Simulation summary

crystal	system	functional	remark	Pt-O distance at the transition state (a bond that the reaction forms) [Å]	Pt-O distance at the transition state (a bond that the reaction breaks, shorter of two) [Å]	Pt-O distance at the transition state (a bond that the reaction breaks, longer of two) [Å]	lower bound on the transition state's imaginary frequency [cm-1]
Pt(111) with a terrace O density of 0.9 per nm²	etch step *PtO + *O → PtO2(g) (the Pt is an adatom, and takes O from the terrace), 1.07 nm² cell	r²SCAN+rVV10	its electronic state is in doubt	2.38	2.03	2.46	290